Calculated properties

Crystal, System, Theory, Remark, "Back-bond strength as mean ICOHP before modification, Ir–Ir bonds that stay intact at surface Ir bonding to 1 added I [eV]", "Mean ICOHP of the intact Ir–Ir back bonds after modification, for surface Ir bonded to 1 added I [eV]"
"I-adsorbed Ir(100) (θ = 0.9 I/nm², initially adsorbate-free surface)", 1.18 nm² surface cell, r2SCAN+rVV10, from a provisional projection, -1.62, -1.52